{"compound": "Co at the Σ7 (21-30)[0001] symmetric tilt grain boundary in hcp Ru", "system": "substituting for Ru, 3.28 solute atoms per nm²", "method": "PBEsol + Landauer transport", "remark": "the same calculation in r2SCAN missed its lab check on pure metals' clean boundaries; what a magnetic solute adds depends strongly on the functional; the functionals differ on the solute's moment; may not be converged", "specific resistance, ↑ spin channel only [fΩ m²]": 1.11, "specific resistance for spin-down electrons [fΩ m²]": 1.27}
{"compound": "Mo-doped Σ9 (221)[1-10] symmetric tilt grain boundary in fcc Cu", "system": "substituting for Cu, 1.3 solute atoms per nm²", "method": "r²SCAN + Landauer transport", "remark": "this method missed its lab check on pure metals' clean boundaries; what a magnetic solute adds depends strongly on the functional; the functionals differ on the solute's moment; may not be converged", "specific resistance, ↑ spin channel only [fΩ m²]": 1.03, "specific resistance for spin-down electrons [fΩ m²]": 1.06}
{"compound": "Co-doped Σ5 (210)[001] symmetric tilt grain boundary in fcc Rh", "system": "substituting for Rh, 3.1 solute atoms per nm²", "method": "PBEsol + Landauer transport", "remark": "the same calculation in r2SCAN missed its lab check on pure metals' clean boundaries; what a magnetic solute adds depends strongly on the functional; may not be converged", "specific resistance, ↑ spin channel only [fΩ m²]": 0.820, "specific resistance for spin-down electrons [fΩ m²]": 0.777}
{"compound": "Mn-doped Σ5 (310)[001] symmetric tilt grain boundary in bcc Mo", "system": "substituting for Mo, 3.19 solute atoms per nm²", "method": "r²SCAN + Landauer transport", "remark": "this method missed its lab check on pure metals' clean boundaries; the functionals differ widely on the added resistance; what a magnetic solute adds depends strongly on the functional; the functionals differ on the solute's moment; may not be converged", "specific resistance, ↑ spin channel only [fΩ m²]": 1.73, "specific resistance for spin-down electrons [fΩ m²]": 1.55}
{"compound": "Mn substituting for Al at the Σ3 (111)[1-10] symmetric tilt grain boundary in CsCl-type RuAl", "system": "6.49 solute atoms per nm²", "method": "LDA + Landauer transport", "remark": "the same calculation in r2SCAN missed its lab check on pure metals' clean boundaries; the solute hardly binds there; the solute's site lies off the boundary plane; what a magnetic solute adds depends strongly on the functional; may not be converged", "specific resistance, ↑ spin channel only [fΩ m²]": 4.18, "specific resistance for spin-down electrons [fΩ m²]": 3.17}
{"compound": "NiAl (CsCl structure) Σ3 (111)[1-10] STGB containing Co substituted for Al", "system": "1.76 solute atoms per nm²", "method": "PBEsol + Landauer transport", "remark": "the same calculation in r2SCAN missed its lab check on pure metals' clean boundaries; what a magnetic solute adds depends strongly on the functional; may not be converged", "specific resistance, ↑ spin channel only [fΩ m²]": 1.77, "specific resistance for spin-down electrons [fΩ m²]": 2.54}